Computed values

With r2SCAN+rVV10, we obtain for SiHMe3 adsorbed on bare amorphous InGaZnO4 (coverage 0.86 per nm², reacted: split into SiC3H9 (on O) and H (on O), 1 Si-H bond opened) (remark: not checked against measurements; electrons probably enter the slab's conduction band, so it's sensitive to the cell and method; one small patch, and a learned potential made the glass; other products may be lower) an E_ads for reactive adsorption from the gas phase (negative if exothermic) of -1.76 eV.
With RPBE-D3//r2SCAN+rVV10, we obtain for AlHMe2 adsorbed on bare α-Al2O3(0001) (coverage 0.73 per nm², reacted: split into AlCH3 (on O), H (on Al) and CH3 (on Al), 1 Al-H and 1 Al-C bonds opened) (remark: not checked against measurements; counts from the monomer, though the vapour can be largely dimers) an E_ads for reactive adsorption from the gas phase (negative if exothermic) of -4.01 eV.
With rev-vdW-DF2//r2SCAN+rVV10, we obtain for Ta(NMe2)5 adsorbed on bare AlN(10-10) (coverage 0.59 per nm², reacted: split into TaC8H24N4 (on Al and N) and C2H6N (on Al), 1 Ta-N bond opened) (remark: not checked against measurements; other products may be lower) an E_ads for reactive adsorption from the gas phase (negative if exothermic) of -4.64 eV.
With optB88-vdW, we obtain for W(CO)₆ on bare C54-phase TiSi₂(001) (coverage 0.64 per nm², reacted: split into WC6O5 (on Si and Ti) and O (on Si and Ti), 1 C-O bond opened) (remark: not checked against measurements; the thin slab distorts; the surface is metastable, as it has a lower form; other products may be lower) an E_ads for reactive adsorption from the gas phase (negative if exothermic) of -4.12 eV.